First-principles data

Task: estimate the BLYP result for TiMoWC3 [P-6, hexagonal] (remark: doubtful: it includes the strain energy of another functional's geometry).
Answer: energy of formation -0.18 eV/atom